Simulation summary

first transition state in the aqueous cleavage of the Si-P bond of SiH2(OH)-PH2 (a cluster model of phosphorus-doped silicon) by water (helped by NH3), 3 further explicit waters, etchant at 1 mol/L, associative path; at this point: Si-O forms and H transfer / B3LYP-D4/C-PCM / Si–P(leaving group) distance: 2.287 angstrom / imag. freq. (abs. value): 652 1/cm / d(Si–O) of the forming bond: 1.998 angstrom / ∠(incoming group···central atom–leaving group): 88 degrees